DFT results

Y₂Ga₂Se (C2/m) / LDA / calculated electronic band gap 0.0 eV
Si₇C (Amm2), constrained to the Ge₇C lattice / LAK / calculated electronic band gap 0.0 eV